First-principles data

amorphous Sn80Hf20 oxide; r2SCAN+rVV10 (remark: a learned potential made the glass); high-frequency dielectric constant ε∞: 4.27; ε(0): 15.1
amorphous Al₀.₆₂La₀.₃₈O₁.₅; r2SCAN+rVV10 (remark: a learned potential made the glass); high-frequency dielectric constant ε∞: 3.36; ε(0): 14.7
amorphous La31Ge27Ti27Ta15 oxide; r2SCAN+rVV10 (remark: a learned potential made the glass); high-frequency dielectric constant ε∞: 4.16; ε(0): 20.3
Al2O3-HfO2-Ta2O5 glass (40.9 mol% Al2O3 and 10.6 mol% Ta2O5, balance HfO2); r2SCAN+rVV10 (remark: a learned potential made the glass); high-frequency dielectric constant ε∞: 3.61; ε(0): 14.0
amorphous SiYBOxNy (Si:Y:B = 77:18:5, O:N = 57:43); r2SCAN+rVV10 (remark: a learned potential made the glass); high-frequency dielectric constant ε∞: 3.26; ε(0): 8.17
amorphous Ge26Se50Te24; r2SCAN+rVV10 (remark: a learned potential made the glass); high-frequency dielectric constant ε∞: 8.20; ε(0): 11.6
amorphous In₀.₉₄Zn₀.₀₆O₁.₄₇; r2SCAN+rVV10 (remark: a learned potential made the glass); high-frequency dielectric constant ε∞: 4.56; ε(0): 16.6
amorphous Sn₀.₇₁Ga₀.₂₉O₁.₈₅₅; r2SCAN+rVV10 (remark: a learned potential made the glass); high-frequency dielectric constant ε∞: 4.14; ε(0): 14.1
amorphous Nb₀.₃₄Zr₀.₃Y₀.₂Sc₀.₁₆O₁.₉₉; r2SCAN+rVV10 (remark: a learned potential made the glass); high-frequency dielectric constant ε∞: 4.59; ε(0): 23.0
amorphous B–N–H (46 at.% B, 46 at.% N and 8 at.% H, ρ = 2.975 g/cm³); r2SCAN+rVV10 (remark: a learned potential made the glass; the glass is under strong stress); high-frequency dielectric constant ε∞: 4.74; ε(0): 8.41
amorphous Al₀.₈₅W₀.₁₅O₁.₇₂₅; r2SCAN+rVV10 (remark: a learned potential made the glass); high-frequency dielectric constant ε∞: 3.06; ε(0): 9.04
amorphous Hf₀.₇₄Y₀.₁₅Ti₀.₁₁O₁.₉₂₅; r2SCAN+rVV10 (remark: a learned potential made the glass); high-frequency dielectric constant ε∞: 4.46; ε(0): 19.9
amorphous Ti₀.₅₉Pb₀.₄₁O₁.₅₉; r2SCAN+rVV10 (remark: a learned potential made the glass); high-frequency dielectric constant ε∞: 5.23; ε(0): 29.4
amorphous Sb39Ge8Te53; r2SCAN+rVV10 (remark: a learned potential made the glass); high-frequency dielectric constant ε∞: 22.6; ε(0): 57.5
amorphous Sn₀.₃₈In₀.₃₆Ga₀.₂₆O₁.₆₉; r2SCAN+rVV10 (remark: a learned potential made the glass); high-frequency dielectric constant ε∞: 4.19; ε(0): 14.8
amorphous Al₀.₇₉Hf₀.₁₆Ta₀.₀₅O₁.₆₃; r2SCAN+rVV10 (remark: a learned potential made the glass); high-frequency dielectric constant ε∞: 3.26; ε(0): 11.7